Calculated properties

CdAlH5 in Immm
functional: PET-MAD-S 1.6 (machine-learned potential)
bulk modulus: 58 GPa

TaWB in P4/mbm
functional: r²SCAN
bulk modulus: 294 GPa

Cr13CoIr2 in P4/mmm, in the unit cell of Fe13CoIr2
functional: r²SCAN
remark: doubtful
bulk modulus: 193 GPa

Ta3V2Mo4 in P-3m1
functional: MACE-MPA-0 (machine-learned potential)
bulk modulus: 260 GPa

Zr8FeCoZn2 in I4/mmm
functional: PET-OMat-S (machine-learned potential)
bulk modulus: 101 GPa

SrEuGa8 in C2/m
functional: MACE-MPA-0 (machine-learned potential)
bulk modulus: 43 GPa

ScSeCl in Pmmn, on the lattice of ScSCl
functional: rev-vdW-DF2
bulk modulus: 47 GPa

NbMnGa in P63/mmc
functional: MACE-MPA-0 (machine-learned potential)
bulk modulus: 140 GPa

SbSnPS6 in R3
functional: MACE-MPA-0 (machine-learned potential)
bulk modulus: 41 GPa

YMnC in P42/mmc
functional: PET-OMat-S (machine-learned potential)
remark: not the ground state
bulk modulus: 102 GPa

Co2Pd2Mn in I4mm
functional: PET-OMat-S (machine-learned potential)
bulk modulus: 158 GPa

LiCd2AlSe4 in I-4
functional: r²SCAN
bulk modulus: 46 GPa

LaScPtPdZn4 in Amm2
functional: PET-OMat-S (machine-learned potential)
bulk modulus: 82 GPa

BeCaO2 in I-42d
functional: r²SCAN
bulk modulus: 138 GPa

Sn3GeSi10 in R3m
functional: PET-MAD-S 1.6 (machine-learned potential)
bulk modulus: 72 GPa

MoRe2B4 in Immm
functional: PET-OMat-S (machine-learned potential)
bulk modulus: 325 GPa

RbKZrCl6 in I-4
functional: r²SCAN
bulk modulus: 13 GPa

Nb5Ni2 in I4/mmm, in the unit cell of Nb5Pd2
functional: PBEsol
bulk modulus: 144 GPa

Ni3Zn3Ga2 in Pmmm
functional: HSE06
bulk modulus: 134 GPa

HfZr3Sb2As2 in P3m1
functional: HSE06
bulk modulus: 118 GPa

Cu2CdGeSe3Te in Cm
functional: PET-MAD-S 1.6 (machine-learned potential)
bulk modulus: 56 GPa

Co4Zn3Sn in I4/mmm
functional: LDA
bulk modulus: 201 GPa

Ta2Nb2VN5 in P-6m2
functional: PET-OMAD-S (machine-learned potential)
bulk modulus: 310 GPa

Hf2NbMo3 in R-3m
functional: PBEsol
bulk modulus: 196 GPa